Simulation summary

Formula  Symmetry  System  Theory  Remark  Result  expt.
AuCu3-type Sn3U  -  -  r²SCAN  -  density 9.67 g/cm³; decomposition energy ΔE_d (compound minus competing phases) -7 meV per atom; cohesive energy (E_coh) 4.06 eV atom⁻¹; electronic density of states at the Fermi level N(E_F) 0.75 per eV per atom  density 10 g/cm³ (X-ray diffraction)
IrNiMg  Imma, #74  -  r²SCAN  the magnetic order is undecided  magnetic moment 0.02 μB/atom  -
CuMn6P7O24  P2_1/m, #11  -  r2SCANh  -  V/N 12.0 Å^3/atom  -
Zn5Ti2Ge  Pbam, #55  -  r²SCAN  -  calculated band gap 0.00 eV  -
CoMoP  Pnma, #62  -  r²SCAN  the magnetic order is undecided  largest atom-resolved magnetic moment 0.38 Bohr magnetons; saturation magnetization 0.04 T; absolute spin polarisation at the Fermi level 38 %; energy by which FM order is favored over the best competing order 3 meV per magnetic atom  -
ZnK6Se4  P6_3mc, #186  -  r²SCAN  -  electronic contribution to the dielectric constant from r2SCAN 3.65  -
RuMo2B2  Pnnm, #58  (100) slab  r²SCAN  -  surface energy per unit area 3.23 J/m2  -
wurtzite InSb  -  -  r2SCAN+rVV10  -  ECS flatness 1; area-weighted mean surface energy from the Wulff construction 0.53 J/m2  -